| crystal | system | theory | remark | vacuum-level shift ΔE_vac from the unmodified surface, with the slab-interior potential as reference [eV] |
|---|---|---|---|---|
| HCl-treated amorphous HfO2 with 0.8 HCl/nm² adsorbed on a surface that started with 6.7 OH/nm² | 1.20 nm^2 surface supercell | rev-vdW-DF2//r2SCAN+rVV10 | a rebuilt layer, which a real surface needn't reach; one patch of a glass that a learned potential made | 0.30 |
| initially bare Si(100), with buckled dimers (p(2×2)), after adsorbing 3.4 F per nm² | 1.18 nm² cell | HSE06//r2SCAN+rVV10 | r2SCAN+rVV10 missed its lab check on level shifts | 0.66 |